Simulation summary

Calculations on interstitial H in a non-crystalline In-Hf-Zn mixed oxide (In:Hf:Zn = 3:1:2 by moles of metal) (145-atom sample no. 6) with r2SCAN + transition-state theory (remark: a learned potential made the glass; not checked against measurements) yield a DH/DD at 100 °C of 2.0, a DH/DD at 200 °C of 1.7, a DH/DD at 300 °C of 1.6 and a DH/DD at 400 °C of 1.5.
Calculations on gaseous SiFI (name: fluoroiodosilylene) with G0W0@ωB97X-D3(BJ)//ωB97X-D3(BJ) yield an EB of occupied level 1 (numbered from the HOMO, degenerate levels grouped) of 9.7 eV, an EB of occupied level 2 (numbered from the HOMO, degenerate levels grouped) of 10.3 eV, an EB of occupied level 3 (numbered from the HOMO, degenerate levels grouped) of 10.4 eV, an EB of occupied level 4 (numbered from the HOMO, degenerate levels grouped) of 13.9 eV, an EB of occupied level 5 (numbered from the HOMO, degenerate levels grouped) of 16.3 eV and an EB of occupied level 6 (numbered from the HOMO, degenerate levels grouped) of 18.7 eV.
With LAK on r2SCAN geometries, we obtain for an O atom (bonded to 1 In and 3 Zn; 3.20 Å from the defect) at an O vacancy holding one H (charge -1; as H on metal; the missing O was bonded to 1 In and 2 Zn; nearest metals Zn at 1.7 Å, Zn at 1.9 Å, In at 2.1 Å, Zn at 3.3 Å and Zn at 3.5 Å) in non-crystalline In-Zn oxide of metal composition In:Zn = 1:1 (remark: such values missed their lab check; a learned potential made the glass; it may ionize in a larger cell; metals trap two of the electrons, and in HSE06 such forms are almost never as stable as charge +1; the sign means little, as η is near 1) a C_Q(¹⁷O) of -1.91 MHz.
With DFT (r2SCAN), we obtain for an O atom (bonded to 3 Ga; 2.84 Å from the defect) at an O vacancy (charge +2; the missing O was bonded to 3 Ga; nearest metals Ga at 2.1 Å, Ga at 2.4 Å, Ga at 3.0 Å, Ga at 3.1 Å and Ga at 3.6 Å) in non-crystalline In-Ga oxide of metal composition In:Ga = 1:5 (remark: such values missed their lab check; a learned potential made the glass; includes a lasting rearrangement of the glass) a C_Q(¹⁷O) of 4.81 MHz and an EFG asymmetry parameter η of 0.03.
With HSE06-D3(BJ) on r2SCAN+rVV10 geometries, we obtain for a 180°-twisted heterobilayer of CdCl2 atop ZrSe2 with the stacking sequence AbC AcB (sites lettered from the bottom, anions in capitals, strained to a common lattice) (remark: not checked against measurements) a dipole potential step (upper vacuum relative to lower vacuum) of 42.1 mV.
With r2SCAN+rVV10, we obtain for a shorted capacitor of polar (Pca21) ZrO2 (001) on Ti-ended TiN(111) and under Mo(110) (8 cation planes thick, rock-salt TiN and bcc Mo strained to fit the film, abrupt single-domain model, polarization counted from cubic fluorite, polarized away from the top interface) (remark: not checked against measurements; a band edge is near the Fermi level in r2SCAN+rVV10, so carriers may spill into the film) a bulk-normalized out-of-plane polarization at the film's midplane of 74 %.
With TASK, we obtain for substitutional nitrogen (N_O) near the interface in an amorphous Al2O3-on-InGaZnO4 stack, both layers amorphous (6.6 Å into the amorphous InGaZnO4 from interface 2, at a site bonded to 2 Ga + 1 In + 1 Zn) (remark: one site in one model; shallow levels aren't counted; includes a wider rearrangement of the stack; a more oxidized form may be more stable) a most stable defect charge state with the Fermi energy at the amorphous InGaZnO4 valence-band edge of 5 e and a stable defect charge for the Fermi level at the bottom of the conduction band of amorphous InGaZnO4 of -1 e.
With HSE06-D3(BJ)//r2SCAN+rVV10, we obtain for the reaction Pb* + 2 F* + 2 C2H6(g) → Pb vacancy + Pb(C2H5)2(g) + 2 HF(g) at a top Pb atom (originally bonded to 7 F) on β-PbF2(111) (1.35 nm² cell) (remark: r2SCAN+rVV10 missed its lab check on which materials etch; may include a rearrangement of the surface; the vacancy's form may be peculiar to r2SCAN+rVV10) an overall reaction energy, normalised to the number of atoms removed of 6.10 eV.
With PBEsol on r2SCAN geometries, we obtain for one impact of a neutral 25 eV Kr atom on clean Si(100)-p(2×2) (buckled dimers) + 10.2 Cl/nm² (incident along the normal, on a line that passes 1.55 Å from Cl 0.7 Å below the top and 1.81 Å from Cl 1.9 Å below the top, slab at 0 K) (remark: not checked against measurements; one trajectory, not a mean) a post-impact energy of the relaxed slab and all species leaving it, kinetic energy excluded, with respect to the original slab and the isolated projectile of 2.84 eV.
Calculations on a pair made of H in an interstitial position and a Ca-for-Al substitution in wurtzite aluminum nitride (P63mc) (charge 0, atom: N with 1 H at 1.02 Å, 3 Al at 1.93 to 1.94 Å and 1 Ca at 2.23 Å, 1.0 Å from the defect) with DFT (r2SCAN) yield a net Bader charge on N in the ground state of -2.04 e and a shift in the QTAIM atomic charge of N from its value in the defect-free crystal of 0.36 e.
With DFT (r2SCAN), we obtain for an O atom (bonded to 3 Ga; 3.46 Å from the defect) (the higher in coupling of 2 such) at interstitial H (charge +1; as a hydroxyl; nearest metals Ga at 2.3 Å, Ga at 2.3 Å, Ga at 2.5 Å, Ga at 2.5 Å and Ga at 3.1 Å) in Ga2O3 in the amorphous state (remark: such values missed their lab check; a learned potential made the glass) a C_Q(¹⁷O) of 6.74 MHz and an EFG asymmetry parameter η of 0.33.
With harmonic transition-state theory on r2SCAN+rVV10//rev-vdW-DF2, we obtain for HCOOH* → COOH* + H* on Rh(211) already carrying 2.8 × 10¹⁴ CH2CHCH2/cm² (1.07 nm² cell) (remark: the same calculation in rev-vdW-DF2 missed its lab check on clean surfaces' barriers; the layer rearranges into a higher form than its reference, and a lower one may exist; the slab's lower magnetic state isn't used) a 200 °C forward rate constant, log10(k/s⁻¹) of 11.0, a 300 °C forward rate constant, log10(k/s⁻¹) of 11.3, a 400 °C forward rate constant, log10(k/s⁻¹) of 11.4 and a log10 of the site-normalized backward rate constant in s⁻¹ at unit coverages, 300 °C of 4.2.